A neutral hydrogen vacancy in NaFe3(SO4)2(OH)6 (No. 5) (H-rich growth conditions, 4c site at fractional coordinates (0.01, 0.28, 0.69)) was studied in r2SCAN+U, where its total magnetic moment change ΔM equals 1 Bohr magnetons.